An O atom (of a hydroxyl; neighbours Zn at 2.03 Å (which has 5 O), Zn at 2.19 Å (4 O), In at 2.28 Å (6 O); H at 0.982 Å; 0.98 Å from the defect) at an O vacancy holding two H (charge +2; as one H on metal and a hydroxyl; the missing O was bonded to 2 Ga and 1 Zn; nearest metals Ga at 1.8 Å, Ga at 1.9 Å, Zn at 2.6 Å, Zn at 3.2 Å and Ga at 3.4 Å) in non-crystalline In–Ga–Zn oxide with [In]:[Ga]:[Zn] = 1:3:6 was studied in LAK ΔSCF on r2SCAN geometries (remark: a learned potential made the glass; without the cell's charged background, about 0.2 eV higher per unit of positive charge), where its core-level O 1s binding-energy shift (relative to its element's mean in the defect-free film) equals 1.73 eV.
Within B3LYP-D4/C-PCM, the Si–H bond of the SiGe model cluster Si(GeH$_3$)$_3$–H oxidized by aqueous H$_2$O$_2$ in the presence of F⁻ (3 further explicit waters, etchant at 1 mol/L, its parts already together, multistep oxidation) (remark: this method missed its lab check) is found to have a Gibbs energy rise at 25 °C (between the two points that set ωB97M-V's barrier) of 133.1 kJ/mol.
Within r2SCAN molecular dynamics, one impact of a neutral 50 eV Ar atom on Br-terminated Si(100)-(2×1) (one Br per dimer atom) (incident at 55° from the normal, on a line that passes 1.80 Å from Br 2.1 Å above the top and 1.84 Å from Br 2.1 Å above the top, slab at 0 K, depths below the host's highest atom, negative above it) (remark: one trajectory, not a mean) is found to have a distance from the projectile to its nearest atom (at 26 fs) of 2.28 Å, a distance from the projectile to its nearest atom (at 30.4 fs) of 1.99 Å, a distance from the projectile to its nearest atom (at 77.1 fs) of 2.25 Å, a distance from the projectile to its nearest atom (at 104.2 fs) of 1.52 Å, a distance from the projectile to its nearest atom (at 133.9 fs) of 2.82 Å and a distance from the projectile to its nearest atom (at 224.8 fs) of 3.73 Å.
Within PBEsol on rescaled r2SCAN geometries, Cu on one Mo site paired with F displaced from the center of a second, vacant Mo site in Mo (Im$\bar{3}$m) (108-site supercell, 3.29 Å apart, on lattice sites 2.73 Å apart, sharing 1 host neighbour, F beside 5 Mo) (remark: the same calculation in r2SCAN missed its lab check on indium's pairs in Cu and Ag; may include binding to the vacancy beside F; the interaction reaches far, so further shells and periodic images may matter) is found to have a binding energy (positive if they attract) of 0.197 eV.